With optB86b-vdW, we obtain for Rb4NaInLi2Te4 (space group No. 121) (remark: doubtful: it includes the strain energy of another functional's geometry) an E_form of -0.91 eV/atom.
With PBEsol, we obtain for TaW2Ru (space group No. 225) an E_form of 0.11 eV/atom.
Calculations on Au4B (space group No. 166) with PBEsol yield an E_form of 0.27 eV/atom.
Calculations on ZrMnIrGe (space group F-43m) with r2SCAN yield an E_form of -0.37 eV/atom.